Calculated properties

Within PBEsol, randomly distributed Ar_Al substitutional defects in copper dialuminide in I4/mcm (6.2 per 100 lattice sites, or 9% of the Al sites) (remark: the lattice partly rebuilt itself on relaxing; a cell changed shape, which a film might not allow; not fully relaxed) is found to have a typical Ar–Ar NN distance of 3.03 Å, a typical interatomic distance from argon to the closest copper atom of 2.86 Å, a typical interatomic distance from argon to the closest aluminum atom of 2.91 Å, a typical Cu–Cu NN distance of 2.45 Å, a typical interatomic distance from copper to the closest aluminum atom of 2.47 Å and a typical Al–Al NN distance of 2.71 Å.